LDA run on SbSe4Ta (Cmmm) finished: calculated E_gap = 0.00 eV
vdW-DF-C09 run on CuAu-I ordered InGaAs2 (P-4m2), -1.5% biaxial strain in the (001) plane finished: calculated E_gap = 0.00 eV; vs measured: Ga0.5In0.5As (alloy): band gap = 0.8 eV (polycrystal, 100 K, direct, n = 5e16 to 2.5e18 cm-3, photoconductivity)
PBE+D3(BJ) run on Mo2ReS5Se (P3m1), shear strain of +5.4% between the [1-100] and [0001] directions finished: calculated E_gap = 0.00 eV
PBE0@PBE run on HORb (Cmcm), -1% equibiaxial strain in (001) finished: calculated E_gap = 5.40 eV
r²SCAN run on WMoN2 (Pmm2), +3% biaxial strain in the (001) plane finished: calculated E_gap = 0.00 eV
GW (G0W0 from PBE) run on cubic Br3CsPb, +1.5% (001) biaxial strain, out-of-plane dimension fixed finished: calculated E_gap = 2.32 eV
GGA-PBEsol run on TaVO5 (Pmn21) finished: calculated E_gap = 1.62 eV
HSE06@PBE run on tetragonal O2Zr, +2% (001) biaxial strain, out-of-plane dimension fixed finished: calculated E_gap = 5.71 eV; vs measured: unstrained O2Zr (tetragonal, P42/nmc): band gap = 5.8 eV